DFT results

RhPtGe2 (Pmn21), (010)-oriented surface, d_slab = 16.6 Å
functional: DFT-r2SCAN
calculated band gap: 0.00 eV

LuPtP (P-6m2)
functional: HSE12s+SOC
calculated band gap: 0.00 eV

Ca2LaInS4 (P2/m)
functional: DFT-HSE06
calculated band gap: 0.45 eV

Cd4HgS4Se (R3m), (11-20)-oriented surface, d_slab = 6.2 Å
functional: DFT-HSE06
calculated band gap: 2.37 eV

Hf5Zn (P4/mmm), (110) surface, 6.7 Å film
functional: HSE03
calculated band gap: 0.00 eV

YNi2Ga (P63/mmc), (11-20) surface, 10.2 Å film
functional: DFT-HSE06
calculated band gap: 0.00 eV

Hf2PtNiSi2 (R3m)
functional: DFT-HSE06
calculated band gap: 1.18 eV

InAl3P2Sb2 (R3m), (11-20)-oriented surface, d_slab = 8.4 Å
functional: DFT-HSE06
calculated band gap: 1.62 eV

MgAl2GeN4 (I-42m), (100) surface, 11.3 Å film
functional: DFT-r2SCAN
calculated band gap: 0.37 eV

AgPbSeF (P4/nmm), (100)-oriented surface, d_slab = 6.1 Å
functional: DFT-HSE06
calculated band gap: 1.17 eV

Y3Ag8 (C2/m), (110) surface, 7.6 Å film
functional: DFT-HSE06
calculated band gap: 0.00 eV

LaO3 (Cmcm), (001)-oriented surface, d_slab = 10.4 Å
functional: HISS
calculated band gap: 0.00 eV

Nb8Fe (Fmmm), (010)-oriented surface, d_slab = 4.8 Å
functional: DFT-HSE06
calculated band gap: 0.00 eV

Ge2TeSe (P2/m)
functional: DFT-HSE06
calculated band gap: 0.18 eV

K2Na2HgAs2 (R-3m), (0001) surface, 9.4 Å film
functional: HSE03
calculated band gap: 1.10 eV

Cs2K2HgSb2 (R-3m), (11-20)-oriented surface, d_slab = 6.1 Å
functional: DFT-HSE06
calculated band gap: 1.15 eV

Cs3KNa4Se2Te2 (I4mm)
functional: DD-r2SCANH
calculated band gap: 3.80 eV

Ta3Ga2N (P4132)
functional: DFT-HSE06
calculated band gap: 0.00 eV

Ca2YGa6 (P6/mmm)
functional: HSE12s
calculated band gap: 0.00 eV

Ti2Mo2Rh (I4/mmm), (110)-oriented surface, d_slab = 8.8 Å
functional: DFT-HSE06
calculated band gap: 0.00 eV

Mg4IrPtSi2 (P-6m2), (11-20) surface, 10.5 Å film
functional: DFT-HSE06
calculated band gap: 0.00 eV

hafnium(IV) nitride (C2/m), (001)-oriented surface, d_slab = 16.2 Å
functional: DFT-HSE06
calculated band gap: 2.01 eV
experimental value: bulk Hf3N4 (cubic Th3P4 type, I-43d): band gap = 1.8 eV (nearly direct; spectroscopy combined with theory, soft X-ray spectroscopy)

Au3TaSe2S2 (Cmm2)
functional: DFT-HSE06
calculated band gap: 1.28 eV

Mg2Zn3S4Se (I-4m2), (100)-oriented surface, d_slab = 7.8 Å
functional: r2SCAN+D3(BJ)
calculated band gap: 2.94 eV

CoPt2Cu (P4/mmm), (110)-oriented surface, d_slab = 7.6 Å
functional: DFT-HSE06
calculated band gap: 0.00 eV

ZrCrGe (P-62m)
functional: WC
calculated band gap: 0.00 eV

Ti2TaMo3, (110) film, about 9 Å thick, with W for the outermost Ti
functional: HISS
calculated band gap: 0.00 eV

Ga5PAs2Sb2 (I-4m2)
functional: DFT-HSE06
calculated band gap: 0.80 eV

Ta3W2Ru (P4/mmm), (110)-oriented surface, d_slab = 9.0 Å
functional: DFT-HSE06
calculated band gap: 0.00 eV

La5P4As, (001)-oriented film, ≈11-Å-thick layer, film plane {110} in the underlying cubic frame, outermost La exchanged for Ce
functional: PBEsol+SOC
calculated band gap: 0.00 eV

Ga2S2Se (C2/m)
functional: rMS-RPBEl
calculated band gap: 0.00 eV

1T-vanadium(II) bromide, free-standing 2D crystal, number of layers: 4
functional: HISS
remark: not the ground state
calculated band gap: 5.03 eV